Task: estimate the r2SCAN + T-matrix and Boltzmann transport result for C on Be's site in wurtzite BeO in P63mc (charge -2, C relaxed off the site, like an interstitial beside a vacancy, no free-carrier scattering, 1e20 defects/cm³, 300 K, relaxation-time approximation) (remark: this method missed its lab check on dopants that give free carriers; the defect's scattering is probably a little low).
Answer: phonon frequency f_50 at 50% of the accumulated κ<sub>ph</sub> 7.6 THz and phonon mean free path Λ corresponding to a normalized cumulative thermal conductivity of 50% 31 nm

Task: estimate the HSE06 (partly with r2SCAN force constants) + T-matrix and Boltzmann transport result for the W<sub>Ge</sub> defect in tetragonal GeO<sub>2</sub> (net charge +1, 1 unpaired e⁻, 1E20 defects/cc, temperature 300 K, relaxation-time approx., free-carrier scattering omitted) (remark: the same calculation in r2SCAN missed its lab check on dopants that give free carriers; the defect's scattering is probably a little low; leaves out scattering by the defect's spin or reorientation).
Answer: phonon frequency f_50 at 50% of the accumulated κ<sub>ph</sub> 3.9 THz and phonon mean free path Λ corresponding to a normalized cumulative thermal conductivity of 50% 50 nm

Task: estimate the PBEsol (partly with r2SCAN force constants) + T-matrix and Boltzmann transport result for the Pd<sub>C</sub> defect in 4H-SiC in No. 186 (4H, C(h) site, neutral defects at 1×10²⁰ cm⁻³, 300 K, RTA) (remark: the same calculation in r2SCAN missed its lab check; from a small supercell, whose images affect the defect strongly).
Answer: phonon frequency f_50 at 50% of the accumulated κ<sub>ph</sub> 2.6 THz and phonon mean free path Λ corresponding to a normalized cumulative thermal conductivity of 50% 430 nm

Q: What does PBEsol (partly with r2SCAN force constants) + T-matrix and Boltzmann transport give for interstitial Mg in α-Ga2O3 in R-3c (charge +2, no free-carrier scattering, 1e20 defects/cm³, 300 K, relaxation-time approximation) (remark: the same calculation in r2SCAN missed its lab check on dopants that give free carriers; the defect's scattering is probably a little low)?
A: The phonon frequency f_50 at 50% of the accumulated κ<sub>ph</sub> is 2.2 THz and the phonon mean free path Λ corresponding to a normalized cumulative thermal conductivity of 50% is 60 nm.